Relaxed structures from a DFT study of Ru(CH3)Cp(CO)2 adsorbed on Ru(0001) precovered with 6.3 CH3 per nm²

They can include metastable forms and reference structures, such as a clean host or a free molecule. Learned potentials proposed many of the starting structures, and made any amorphous part.

A slab (C10H30Ru100), relaxed in rev-vdW-DF2 with the first 50 atoms held:
140
Lattice="13.5531 0 0 -6.7765 11.7373 0 0 0 22.5" pbc="T T F"
Ru 0 1.565 6
Ru 2.711 1.565 6
Ru 5.421 1.565 6
Ru 8.132 1.565 6
Ru 10.842 1.565 6
Ru -1.355 3.912 6
Ru 1.355 3.912 6
Ru 4.066 3.912 6
Ru 6.777 3.912 6
Ru 9.487 3.912 6
Ru -2.711 6.26 6
Ru 0 6.26 6
Ru 2.711 6.26 6
Ru 5.421 6.26 6
Ru 8.132 6.26 6
Ru -4.066 8.607 6
Ru -1.355 8.607 6
Ru 1.355 8.607 6
Ru 4.066 8.607 6
Ru 6.776 8.607 6
Ru -5.421 10.955 6
Ru -2.711 10.955 6
Ru 0 10.955 6
Ru 2.711 10.955 6
Ru 5.421 10.955 6
Ru 1.355 0.782 8.138
Ru 4.066 0.782 8.138
Ru 6.777 0.782 8.138
Ru 9.487 0.782 8.138
Ru 12.198 0.782 8.138
Ru 0 3.13 8.138
Ru 2.711 3.13 8.138
Ru 5.421 3.13 8.138
Ru 8.132 3.13 8.138
Ru 10.843 3.13 8.138
Ru -1.355 5.477 8.138
Ru 1.355 5.477 8.138
Ru 4.066 5.477 8.138
Ru 6.777 5.477 8.138
Ru 9.487 5.477 8.138
Ru -2.711 7.825 8.138
Ru 0 7.825 8.138
Ru 2.711 7.825 8.138
Ru 5.421 7.825 8.138
Ru 8.132 7.825 8.138
Ru -4.066 10.172 8.138
Ru -1.355 10.172 8.138
Ru 1.355 10.172 8.138
Ru 4.066 10.172 8.138
Ru 6.777 10.172 8.138
Ru -0.001 1.549 10.266
Ru 2.704 1.556 10.253
Ru 5.436 1.561 10.292
Ru 8.123 1.554 10.274
Ru 10.846 1.561 10.256
Ru -1.362 3.912 10.271
Ru 1.361 3.914 10.266
Ru 4.061 3.934 10.279
Ru 6.775 3.905 10.264
Ru 9.498 3.918 10.277
Ru -2.704 6.262 10.264
Ru -0.001 6.269 10.274
Ru 2.712 6.264 10.255
Ru 5.405 6.262 10.274
Ru 8.147 6.264 10.275
Ru -4.065 8.598 10.272
Ru -1.345 8.597 10.279
Ru 1.346 8.598 10.279
Ru 4.07 8.6 10.275
Ru 6.777 8.61 10.252
Ru -5.433 10.957 10.262
Ru -2.706 10.962 10.268
Ru 0.002 10.964 10.269
Ru 2.711 10.961 10.271
Ru 5.433 10.957 10.266
Ru 4.036 0.805 12.343
Ru 9.517 0.809 12.347
Ru 2.701 3.076 12.328
Ru 10.848 3.088 12.349
Ru 0.002 3.166 12.323
Ru 5.386 3.164 12.346
Ru 8.135 3.168 12.329
Ru -1.322 5.445 12.343
Ru 1.339 5.45 12.333
Ru 6.833 5.462 12.312
Ru 9.478 5.466 12.349
Ru 2.734 7.846 12.341
Ru -2.721 7.853 12.343
Ru -4.027 10.15 12.325
Ru -1.389 10.163 12.327
Ru 1.402 10.159 12.33
Ru 4.039 10.153 12.328
Ru 1.363 0.777 12.36
Ru 6.784 0.77 12.401
Ru 12.186 0.785 12.361
Ru 4.095 5.439 12.388
Ru 0.002 7.82 12.397
Ru 5.458 7.832 12.355
Ru 8.101 7.849 12.351
Ru 6.779 10.152 12.359
C 2.68 1.523 14.076
C 10.841 1.578 14.072
C 0.02 4.617 14.059
C 8.179 4.688 14.07
C 6.778 8.601 14.07
C -2.778 9.431 14.061
C 2.788 9.419 14.061
C 4.639 4.525 14.274
H 5.193 3.529 14.368
H 1.802 0.969 14.501
H 3.594 1.023 14.494
H 9.944 1.076 14.516
H 11.74 1.061 14.502
H 2.648 2.54 14.53
H 10.852 2.62 14.493
H 0.024 3.587 14.501
H 8.179 3.646 14.486
H -0.871 5.138 14.492
H 0.922 5.139 14.474
H 7.328 5.219 14.549
H 9.109 5.177 14.472
C 0.003 7.837 14.545
H 5.877 8.071 14.487
H 7.673 8.083 14.506
H -2.785 8.394 14.485
H 2.804 8.379 14.479
H 6.767 9.633 14.508
H -1.875 9.937 14.486
H 1.891 9.921 14.499
H 3.683 9.938 14.496
H -3.667 9.95 14.505
C 6.787 0.755 14.555
H 3.7 4.363 14.825
H 5.26 5.237 14.836
H 5.899 0.233 14.947
H 7.681 0.245 14.947
H 6.778 1.784 14.946
H -0.887 7.324 14.938
H 0.896 7.324 14.935
H 0.004 8.867 14.932

A slab (C10H30Ru100), relaxed in rev-vdW-DF2 with the first 50 atoms held:
140
Lattice="13.5531 0 0 -6.7765 11.7373 0 0 0 22.5" pbc="T T F"
Ru 0 1.565 6
Ru 2.711 1.565 6
Ru 5.421 1.565 6
Ru 8.132 1.565 6
Ru 10.842 1.565 6
Ru -1.355 3.912 6
Ru 1.355 3.912 6
Ru 4.066 3.912 6
Ru 6.777 3.912 6
Ru 9.487 3.912 6
Ru -2.711 6.26 6
Ru 0 6.26 6
Ru 2.711 6.26 6
Ru 5.421 6.26 6
Ru 8.132 6.26 6
Ru -4.066 8.607 6
Ru -1.355 8.607 6
Ru 1.355 8.607 6
Ru 4.066 8.607 6
Ru 6.776 8.607 6
Ru -5.421 10.955 6
Ru -2.711 10.955 6
Ru 0 10.955 6
Ru 2.711 10.955 6
Ru 5.421 10.955 6
Ru 1.355 0.782 8.138
Ru 4.066 0.782 8.138
Ru 6.777 0.782 8.138
Ru 9.487 0.782 8.138
Ru 12.198 0.782 8.138
Ru 0 3.13 8.138
Ru 2.711 3.13 8.138
Ru 5.421 3.13 8.138
Ru 8.132 3.13 8.138
Ru 10.843 3.13 8.138
Ru -1.355 5.477 8.138
Ru 1.355 5.477 8.138
Ru 4.066 5.477 8.138
Ru 6.777 5.477 8.138
Ru 9.487 5.477 8.138
Ru -2.711 7.825 8.138
Ru 0 7.825 8.138
Ru 2.711 7.825 8.138
Ru 5.421 7.825 8.138
Ru 8.132 7.825 8.138
Ru -4.066 10.172 8.138
Ru -1.355 10.172 8.138
Ru 1.355 10.172 8.138
Ru 4.066 10.172 8.138
Ru 6.777 10.172 8.138
Ru 0 1.561 10.268
Ru 2.711 1.573 10.264
Ru 5.424 1.562 10.259
Ru 8.136 1.551 10.272
Ru 10.847 1.563 10.259
Ru -1.36 3.909 10.263
Ru 1.363 3.899 10.274
Ru 4.058 3.907 10.271
Ru 6.778 3.916 10.257
Ru 9.494 3.927 10.268
Ru 8.142 6.249 10.27
Ru -2.727 6.267 10.266
Ru 0.005 6.269 10.271
Ru 2.722 6.258 10.269
Ru 5.409 6.253 10.287
Ru -4.063 8.605 10.267
Ru -1.36 8.611 10.258
Ru 1.356 8.598 10.277
Ru 4.063 8.602 10.263
Ru 6.776 8.624 10.275
Ru -5.429 10.947 10.27
Ru -2.699 10.954 10.278
Ru -0.008 10.952 10.266
Ru 2.705 10.96 10.271
Ru 5.436 10.952 10.273
Ru 1.395 0.783 12.336
Ru 4.036 0.766 12.342
Ru 6.777 0.802 12.345
Ru 9.526 0.795 12.348
Ru 12.175 0.802 12.347
Ru 5.475 3.104 12.327
Ru 8.105 3.115 12.318
Ru 10.836 3.086 12.341
Ru 0.008 3.167 12.346
Ru -1.33 5.452 12.314
Ru 1.307 5.485 12.321
Ru 6.776 5.515 12.337
Ru -0.035 7.845 12.349
Ru 5.461 7.795 12.341
Ru 8.114 7.804 12.332
Ru 4.039 10.143 12.324
Ru -4.068 10.213 12.337
Ru 1.395 10.16 12.339
Ru 2.76 3.181 12.384
Ru 4.054 5.433 12.369
Ru 9.521 5.464 12.398
Ru -2.688 7.849 12.352
Ru 2.711 7.854 12.354
Ru -1.342 10.145 12.364
Ru 6.748 10.199 12.403
C 6.757 7.013 14.042
C 2.76 0.03 14.051
C 10.815 1.556 14.086
C 6.822 2.342 14.059
C -0.068 4.723 14.062
C -1.349 8.595 14.078
C 2.712 9.389 14.063
C 3.336 4.085 14.275
H 3.839 5.113 14.361
H 3.664 0.538 14.484
H 1.871 0.557 14.483
H 9.903 1.022 14.477
H 11.693 1.031 14.534
H 6.834 1.289 14.458
H 10.789 2.575 14.542
H 7.755 2.824 14.457
H -0.011 3.68 14.479
H -0.98 5.192 14.506
H 0.796 5.288 14.49
C 9.622 5.381 14.547
H 6.762 5.981 14.483
H 5.871 7.533 14.49
H 7.665 7.529 14.454
H -2.235 8.076 14.523
H -0.441 8.072 14.486
H 2.71 8.346 14.486
H -1.332 9.627 14.518
H 1.808 9.899 14.489
H 3.597 9.906 14.509
C 6.633 10.281 14.549
H -4.026 10.729 14.477
H 5.975 2.857 14.563
H 4.015 3.409 14.816
H 2.421 4.207 14.87
H 10.482 4.806 14.923
H 8.707 4.915 14.946
H 5.735 9.779 14.94
H 6.633 11.318 14.92
H 9.693 6.404 14.95
H 7.516 9.769 14.963

A slab (C10H30Ru100), relaxed in rev-vdW-DF2 with the first 50 atoms held:
140
Lattice="13.5531 0 0 -6.7765 11.7373 0 0 0 22.5" pbc="T T F"
Ru 0 1.565 6
Ru 2.711 1.565 6
Ru 5.421 1.565 6
Ru 8.132 1.565 6
Ru 10.842 1.565 6
Ru -1.355 3.912 6
Ru 1.355 3.912 6
Ru 4.066 3.912 6
Ru 6.777 3.912 6
Ru 9.487 3.912 6
Ru -2.711 6.26 6
Ru 0 6.26 6
Ru 2.711 6.26 6
Ru 5.421 6.26 6
Ru 8.132 6.26 6
Ru -4.066 8.607 6
Ru -1.355 8.607 6
Ru 1.355 8.607 6
Ru 4.066 8.607 6
Ru 6.776 8.607 6
Ru -5.421 10.955 6
Ru -2.711 10.955 6
Ru 0 10.955 6
Ru 2.711 10.955 6
Ru 5.421 10.955 6
Ru 1.355 0.782 8.138
Ru 4.066 0.782 8.138
Ru 6.777 0.782 8.138
Ru 9.487 0.782 8.138
Ru 12.198 0.782 8.138
Ru 0 3.13 8.138
Ru 2.711 3.13 8.138
Ru 5.421 3.13 8.138
Ru 8.132 3.13 8.138
Ru 10.843 3.13 8.138
Ru -1.355 5.477 8.138
Ru 1.355 5.477 8.138
Ru 4.066 5.477 8.138
Ru 6.777 5.477 8.138
Ru 9.487 5.477 8.138
Ru -2.711 7.825 8.138
Ru 0 7.825 8.138
Ru 2.711 7.825 8.138
Ru 5.421 7.825 8.138
Ru 8.132 7.825 8.138
Ru -4.066 10.172 8.138
Ru -1.355 10.172 8.138
Ru 1.355 10.172 8.138
Ru 4.066 10.172 8.138
Ru 6.777 10.172 8.138
Ru 0.01 1.567 10.263
Ru 2.701 1.576 10.263
Ru 5.418 1.573 10.266
Ru 8.136 1.565 10.267
Ru 10.841 1.569 10.272
Ru -1.356 3.907 10.255
Ru 1.363 3.901 10.265
Ru 4.053 3.908 10.29
Ru 6.785 3.905 10.257
Ru 9.489 3.897 10.273
Ru -2.704 6.265 10.272
Ru -0.01 6.261 10.275
Ru 2.713 6.251 10.266
Ru 5.431 6.283 10.281
Ru 8.127 6.261 10.262
Ru -4.057 8.609 10.274
Ru -1.356 8.609 10.263
Ru 1.346 8.62 10.274
Ru 4.077 8.603 10.273
Ru 6.768 8.617 10.256
Ru -2.713 10.944 10.276
Ru 0.007 10.946 10.273
Ru 2.695 10.947 10.278
Ru 5.427 10.947 10.274
Ru -5.426 10.958 10.256
Ru 1.352 0.75 12.35
Ru 4.1 0.77 12.32
Ru 6.739 0.761 12.333
Ru 9.531 0.776 12.339
Ru 12.166 0.762 12.327
Ru -0.022 3.139 12.344
Ru 5.457 3.153 12.342
Ru -1.355 5.435 12.347
Ru 6.794 5.423 12.333
Ru 1.356 5.507 12.324
Ru 4.107 5.51 12.342
Ru 9.49 5.519 12.327
Ru 0.013 7.792 12.34
Ru 2.662 7.813 12.312
Ru 8.16 7.791 12.331
Ru -4.102 10.187 12.345
Ru -1.373 10.199 12.343
Ru 4.082 10.201 12.338
Ru 2.7 3.116 12.398
Ru 8.121 3.127 12.361
Ru 10.863 3.149 12.362
Ru -2.739 7.812 12.352
Ru 5.392 7.793 12.393
Ru 1.351 10.172 12.403
Ru 6.804 10.166 12.36
C 5.36 0.039 14.058
C 10.921 0.03 14.057
C -1.349 3.921 14.071
C 6.796 3.873 14.082
C 1.293 6.959 14.065
C 9.469 7.033 14.065
C -5.411 10.944 14.072
C 4.838 6.867 14.27
H 4.285 5.869 14.358
H 1.367 0.231 14.523
H 10.029 0.543 14.497
H 11.819 0.541 14.494
H 4.468 0.552 14.499
H 6.26 0.551 14.486
C 2.716 3.106 14.549
H 7.68 3.315 14.494
H -0.449 3.411 14.501
H 5.888 3.373 14.508
H 11.308 3.41 14.512
H 6.836 4.888 14.54
H -1.351 4.963 14.493
H 1.303 5.92 14.488
H 9.477 6 14.501
H 0.37 7.443 14.479
H 2.15 7.497 14.522
H 8.569 7.547 14.494
H -3.188 7.561 14.49
H -4.508 10.418 14.486
H 7.254 10.408 14.502
H -1.415 10.739 14.482
H 4.151 10.725 14.472
C 1.369 10.17 14.551
H 5.774 6.702 14.825
H 4.209 7.572 14.835
H 1.836 2.57 14.938
H 3.619 2.61 14.939
H 2.697 4.135 14.942
H 0.482 9.65 14.941
H 2.264 9.658 14.937
H 1.368 11.198 14.945

A slab (C10H30Ru100), relaxed in rev-vdW-DF2 with the first 50 atoms held:
140
Lattice="13.5531 0 0 -6.7765 11.7373 0 0 0 22.5" pbc="T T F"
Ru 0 1.565 6
Ru 2.711 1.565 6
Ru 5.421 1.565 6
Ru 8.132 1.565 6
Ru 10.842 1.565 6
Ru -1.355 3.912 6
Ru 1.355 3.912 6
Ru 4.066 3.912 6
Ru 6.777 3.912 6
Ru 9.487 3.912 6
Ru -2.711 6.26 6
Ru 0 6.26 6
Ru 2.711 6.26 6
Ru 5.421 6.26 6
Ru 8.132 6.26 6
Ru -4.066 8.607 6
Ru -1.355 8.607 6
Ru 1.355 8.607 6
Ru 4.066 8.607 6
Ru 6.776 8.607 6
Ru -5.421 10.955 6
Ru -2.711 10.955 6
Ru 0 10.955 6
Ru 2.711 10.955 6
Ru 5.421 10.955 6
Ru 1.355 0.782 8.138
Ru 4.066 0.782 8.138
Ru 6.777 0.782 8.138
Ru 9.487 0.782 8.138
Ru 12.198 0.782 8.138
Ru 0 3.13 8.138
Ru 2.711 3.13 8.138
Ru 5.421 3.13 8.138
Ru 8.132 3.13 8.138
Ru 10.843 3.13 8.138
Ru -1.355 5.477 8.138
Ru 1.355 5.477 8.138
Ru 4.066 5.477 8.138
Ru 6.777 5.477 8.138
Ru 9.487 5.477 8.138
Ru -2.711 7.825 8.138
Ru 0 7.825 8.138
Ru 2.711 7.825 8.138
Ru 5.421 7.825 8.138
Ru 8.132 7.825 8.138
Ru -4.066 10.172 8.138
Ru -1.355 10.172 8.138
Ru 1.355 10.172 8.138
Ru 4.066 10.172 8.138
Ru 6.777 10.172 8.138
Ru 0 1.561 10.268
Ru 2.708 1.582 10.276
Ru 5.423 1.562 10.262
Ru 8.133 1.555 10.271
Ru 10.845 1.566 10.258
Ru -1.36 3.911 10.271
Ru 1.367 3.905 10.272
Ru 4.052 3.909 10.256
Ru 6.775 3.918 10.266
Ru 9.502 3.917 10.271
Ru 2.719 6.249 10.269
Ru 5.41 6.244 10.282
Ru -2.713 6.263 10.265
Ru 0.003 6.269 10.275
Ru 8.139 6.256 10.252
Ru -4.068 8.603 10.264
Ru -1.361 8.609 10.251
Ru 1.349 8.607 10.272
Ru 4.071 8.607 10.264
Ru 6.776 8.622 10.292
Ru -5.433 10.947 10.265
Ru -2.702 10.952 10.276
Ru -0.011 10.957 10.263
Ru 2.703 10.963 10.271
Ru 5.435 10.954 10.275
Ru 1.38 0.763 12.335
Ru 4.032 0.75 12.334
Ru 12.174 0.802 12.349
Ru 5.456 3.119 12.324
Ru 8.101 3.104 12.325
Ru 0.006 3.167 12.338
Ru -1.329 5.446 12.336
Ru 1.324 5.472 12.338
Ru 6.834 5.494 12.333
Ru -0.035 7.847 12.349
Ru 5.417 7.777 12.34
Ru 8.15 7.794 12.343
Ru 2.682 7.865 12.321
Ru -4.073 10.202 12.329
Ru 1.39 10.174 12.336
Ru 4.031 10.155 12.325
Ru 6.768 0.814 12.351
Ru 9.524 0.801 12.352
Ru 10.836 3.099 12.359
Ru 2.749 3.16 12.406
Ru 4.09 5.522 12.374
Ru 9.49 5.492 12.356
Ru -2.676 7.846 12.353
Ru -1.344 10.146 12.359
Ru 6.748 10.165 12.406
C -4.037 11.7 14.042
C 10.833 1.559 14.079
C 6.783 2.361 14.059
C -0.037 4.707 14.054
C 8.185 6.261 14.068
C -1.357 8.603 14.07
C 2.674 9.444 14.073
C 4.605 6.45 14.271
H 5.202 7.412 14.383
H 1.84 0.485 14.463
H 3.634 0.469 14.488
H 9.93 1.038 14.499
H 11.725 1.039 14.513
H 6.772 1.324 14.491
H 10.823 2.591 14.517
H 5.904 2.896 14.499
H 7.695 2.862 14.481
H -0.016 3.665 14.473
H -0.934 5.204 14.507
H 0.862 5.228 14.477
H 7.314 5.723 14.511
H 9.1 5.766 14.491
H 8.169 7.297 14.497
H -2.247 8.089 14.518
H -0.452 8.085 14.49
H 2.63 8.426 14.523
H -1.342 9.643 14.496
H 3.578 9.949 14.499
H 1.793 10 14.491
H -4.055 10.664 14.472
C 2.872 3.217 14.553
C 6.633 10.09 14.552
H 5.197 5.697 14.814
H 3.672 6.636 14.824
H 3.768 2.701 14.932
H 2.893 4.25 14.928
H 5.737 9.576 14.928
H 7.517 9.563 14.947
H 1.986 2.708 14.966
H 6.634 11.117 14.952

A slab (C18H38O2Ru101), relaxed in rev-vdW-DF2 with the first 50 atoms held:
159
Lattice="13.5531 0 0 -6.7765 11.7373 0 0 0 27.5" pbc="T T F"
Ru 0 1.565 6
Ru 2.711 1.565 6
Ru 5.421 1.565 6
Ru 8.132 1.565 6
Ru 10.842 1.565 6
Ru -1.355 3.912 6
Ru 1.355 3.912 6
Ru 4.066 3.912 6
Ru 6.777 3.912 6
Ru 9.487 3.912 6
Ru -2.711 6.26 6
Ru 0 6.26 6
Ru 2.711 6.26 6
Ru 5.421 6.26 6
Ru 8.132 6.26 6
Ru -4.066 8.607 6
Ru -1.355 8.607 6
Ru 1.355 8.607 6
Ru 4.066 8.607 6
Ru 6.776 8.607 6
Ru -5.421 10.955 6
Ru -2.711 10.955 6
Ru 0 10.955 6
Ru 2.711 10.955 6
Ru 5.421 10.955 6
Ru 1.355 0.782 8.138
Ru 4.066 0.782 8.138
Ru 6.777 0.782 8.138
Ru 9.487 0.782 8.138
Ru 12.198 0.782 8.138
Ru 0 3.13 8.138
Ru 2.711 3.13 8.138
Ru 5.421 3.13 8.138
Ru 8.132 3.13 8.138
Ru 10.843 3.13 8.138
Ru -1.355 5.477 8.138
Ru 1.355 5.477 8.138
Ru 4.066 5.477 8.138
Ru 6.777 5.477 8.138
Ru 9.487 5.477 8.138
Ru -2.711 7.825 8.138
Ru 0 7.825 8.138
Ru 2.711 7.825 8.138
Ru 5.421 7.825 8.138
Ru 8.132 7.825 8.138
Ru -4.066 10.172 8.138
Ru -1.355 10.172 8.138
Ru 1.355 10.172 8.138
Ru 4.066 10.172 8.138
Ru 6.777 10.172 8.138
Ru 8.127 1.549 10.25
Ru -0.004 1.557 10.268
Ru 2.716 1.552 10.269
Ru 5.432 1.556 10.253
Ru 10.841 1.575 10.272
Ru -1.364 3.916 10.28
Ru 1.364 3.928 10.268
Ru 4.071 3.906 10.259
Ru 6.765 3.883 10.26
Ru 9.498 3.9 10.259
Ru 0.012 6.24 10.27
Ru -2.701 6.268 10.26
Ru 2.708 6.265 10.284
Ru 5.41 6.267 10.265
Ru 8.136 6.272 10.253
Ru -4.063 8.625 10.259
Ru -1.361 8.607 10.26
Ru 1.377 8.602 10.269
Ru 4.079 8.614 10.257
Ru 6.759 8.618 10.284
Ru -5.431 10.931 10.29
Ru 5.424 10.93 10.287
Ru -2.721 10.95 10.278
Ru 0.004 10.984 10.292
Ru 2.714 10.964 10.268
Ru 1.371 0.796 12.318
Ru 4.126 0.789 12.336
Ru 9.43 0.796 12.325
Ru 12.18 0.824 12.323
Ru 0.036 3.112 12.309
Ru 2.66 3.092 12.324
Ru 8.119 3.175 12.318
Ru 4.067 5.439 12.346
Ru 9.447 5.435 12.291
Ru -1.389 5.508 12.343
Ru 6.81 5.458 12.272
Ru -2.682 7.772 12.344
Ru 2.771 7.836 12.332
Ru 8.188 7.812 12.329
Ru 0.03 7.856 12.293
Ru -1.328 10.135 12.318
Ru 1.353 10.125 12.325
Ru 10.857 3.143 12.387
Ru 5.365 3.192 12.354
Ru 1.342 5.494 12.401
Ru 5.42 7.778 12.42
Ru -4.007 10.161 12.388
Ru 4.027 10.173 12.417
Ru 6.776 10.159 12.499
Ru 6.779 0.794 12.59
C 6.762 8.332 13.931
C 5.213 11.057 13.917
C 8.116 4.747 14.04
C 1.332 2.262 14.059
C 0.131 9.277 14.062
H 4.244 0.893 14.249
C 4.746 4.119 14.236
C 5.401 0.841 14.279
H 9.319 0.763 14.264
C 8.171 0.852 14.284
H 4.224 5.136 14.31
C -2.24 6.894 14.269
O 12.027 0.477 14.423
H 1.302 1.198 14.428
H 7.25 5.35 14.409
H -1.612 5.961 14.392
O 7.768 7.76 14.441
H 1.044 9.81 14.426
H 0.394 2.722 14.454
C 10.978 3.239 14.534
H 8.056 3.752 14.532
H 9.005 5.253 14.476
H 0.2 8.261 14.509
H -0.737 9.776 14.535
C -3.647 10.091 14.505
H 2.166 2.753 14.599
C 1.155 5.479 14.553
H 2.586 7.645 14.726
H 4.064 3.442 14.772
H 5.654 4.257 14.844
H -3.192 6.68 14.777
H -1.702 7.656 14.85
Ru 5.251 9.288 14.822
H -2.603 9.912 14.795
H 7.883 0.003 14.923
H 5.653 1.737 14.863
H 8 1.774 14.859
H 10.181 2.602 14.945
H -1.621 2.845 14.904
H 10.845 4.256 14.922
H 0.34 4.812 14.873
H -4.255 9.273 14.907
H -1.199 11.69 14.903
H 2.092 5.111 14.999
H 0.94 6.468 14.984
H -3.958 11.044 14.958
H -6.031 10.814 15.097
C 3.305 8.108 15.406
H 2.491 10.186 15.729
H 4.759 6.433 15.775
C 6.887 10.313 15.829
C 4.429 7.445 15.99
C 3.227 9.423 15.963
H 7.48 9.57 16.373
H 6.457 11.064 16.5
C 4.318 9.59 16.847
C 5.07 8.356 16.863
H 4.529 10.48 17.432
H 5.953 8.152 17.462

A slab (C18H38O2Ru101), relaxed in rev-vdW-DF2 with the first 50 atoms held:
159
Lattice="13.5531 0 0 -6.7765 11.7373 0 0 0 27.5" pbc="T T F"
Ru 0 1.565 6
Ru 2.711 1.565 6
Ru 5.421 1.565 6
Ru 8.132 1.565 6
Ru 10.842 1.565 6
Ru -1.355 3.912 6
Ru 1.355 3.912 6
Ru 4.066 3.912 6
Ru 6.777 3.912 6
Ru 9.487 3.912 6
Ru -2.711 6.26 6
Ru 0 6.26 6
Ru 2.711 6.26 6
Ru 5.421 6.26 6
Ru 8.132 6.26 6
Ru -4.066 8.607 6
Ru -1.355 8.607 6
Ru 1.355 8.607 6
Ru 4.066 8.607 6
Ru 6.776 8.607 6
Ru -5.421 10.955 6
Ru -2.711 10.955 6
Ru 0 10.955 6
Ru 2.711 10.955 6
Ru 5.421 10.955 6
Ru 1.355 0.782 8.138
Ru 4.066 0.782 8.138
Ru 6.777 0.782 8.138
Ru 9.487 0.782 8.138
Ru 12.198 0.782 8.138
Ru 0 3.13 8.138
Ru 2.711 3.13 8.138
Ru 5.421 3.13 8.138
Ru 8.132 3.13 8.138
Ru 10.843 3.13 8.138
Ru -1.355 5.477 8.138
Ru 1.355 5.477 8.138
Ru 4.066 5.477 8.138
Ru 6.777 5.477 8.138
Ru 9.487 5.477 8.138
Ru -2.711 7.825 8.138
Ru 0 7.825 8.138
Ru 2.711 7.825 8.138
Ru 5.421 7.825 8.138
Ru 8.132 7.825 8.138
Ru -4.066 10.172 8.138
Ru -1.355 10.172 8.138
Ru 1.355 10.172 8.138
Ru 4.066 10.172 8.138
Ru 6.777 10.172 8.138
Ru -0.003 1.561 10.262
Ru 2.715 1.553 10.273
Ru 5.43 1.562 10.259
Ru 8.144 1.554 10.253
Ru 10.83 1.569 10.26
Ru -1.367 3.915 10.28
Ru 1.365 3.931 10.268
Ru 4.067 3.91 10.258
Ru 6.765 3.898 10.261
Ru 9.497 3.899 10.259
Ru 0.009 6.247 10.274
Ru -2.702 6.27 10.265
Ru 2.707 6.268 10.283
Ru 5.41 6.267 10.266
Ru 8.135 6.271 10.256
Ru -4.06 8.621 10.261
Ru -1.363 8.603 10.257
Ru 1.373 8.601 10.276
Ru 4.082 8.622 10.271
Ru 6.761 8.616 10.282
Ru -5.433 10.93 10.292
Ru 5.421 10.929 10.286
Ru -2.73 10.952 10.274
Ru 0.01 10.969 10.265
Ru 2.717 10.971 10.274
Ru 1.363 0.8 12.315
Ru 4.121 0.798 12.346
Ru 12.181 0.824 12.314
Ru 0.039 3.116 12.303
Ru 2.659 3.095 12.326
Ru 8.12 3.161 12.324
Ru 4.061 5.449 12.346
Ru 9.452 5.441 12.297
Ru -1.376 5.481 12.329
Ru 6.815 5.46 12.282
Ru 2.765 7.838 12.335
Ru 8.19 7.815 12.331
Ru 0.022 7.867 12.308
Ru -1.329 10.139 12.301
Ru 1.346 10.152 12.323
Ru 6.714 0.823 12.356
Ru 9.408 0.804 12.392
Ru 10.866 3.149 12.377
Ru 5.356 3.195 12.353
Ru 1.332 5.501 12.398
Ru -2.688 7.776 12.354
Ru 5.419 7.78 12.42
Ru -4.016 10.185 12.389
Ru 4.028 10.177 12.421
Ru 6.783 10.158 12.508
C 6.772 8.344 13.936
C 5.317 11.05 13.902
C 8.122 4.738 14.042
C 0.068 9.324 14.049
C 1.328 2.278 14.057
C 4.741 4.126 14.234
C 5.646 0.889 14.254
H 4.179 5.12 14.311
O 12.183 0.47 14.407
H 4.511 0.904 14.364
H 1.285 1.218 14.43
H 7.28 5.353 14.442
C -2.424 7.181 14.403
O 7.782 7.779 14.443
H 0.948 9.899 14.43
C 9.06 0.857 14.517
H 0.395 2.749 14.451
C 11.169 3.429 14.488
H 8.034 3.726 14.506
H 9.039 5.202 14.473
C 1.085 5.495 14.543
H 0.131 8.319 14.525
H -0.829 9.81 14.485
C -3.695 10.291 14.506
H 2.168 2.762 14.596
H -1.679 6.391 14.627
H 2.594 7.581 14.659
H 5.957 0.017 14.845
H 5.97 1.806 14.767
H 4.087 3.424 14.774
H 5.646 4.294 14.836
H -1.988 4.409 14.794
H -3.385 6.881 14.843
Ru 5.243 9.278 14.816
H -2.644 10.217 14.813
H 8.357 0.089 14.867
H 8.662 1.822 14.859
H 11.83 2.645 14.875
H 0.248 4.853 14.855
H -2.078 8.088 14.918
H -4.241 9.439 14.93
H -4.088 11.229 14.924
H 10.049 0.704 14.969
H 10.183 3.306 14.957
H 2.005 5.093 14.998
H 0.9 6.489 14.974
H -6.068 10.814 15.2
C 3.296 8.066 15.344
H 2.441 10.133 15.633
H 4.769 6.419 15.767
C 3.178 9.382 15.89
C 6.863 10.252 15.894
C 4.413 7.426 15.966
H 7.469 9.481 16.384
H 6.425 10.945 16.62
C 4.236 9.572 16.808
C 5.009 8.351 16.855
H 4.41 10.469 17.395
H 5.874 8.164 17.483
